r2SCAN+rVV10 predicts that an I-for-S substitution (site 2 of 5) in Hf4ZrS5Se5 [P3m1] (substitution level 1/15) (remark: doubtful) has a total magnetic moment per cell of 0.458 μ_B and a highest spin moment of any atom of 0.090 μ_B.